DFT results

According to DFT-LDA, CdAuSb in P4/nmm, no. 129 has an average volume per atom of 23.8 Å³ per atom. According to SevenNet-0+D3(BJ) (machine-learned potential), W4Se5Te3 in P3m1 (-1% uniaxial strain along [1-100]) has an average volume per atom of 21.7 Å³ per atom.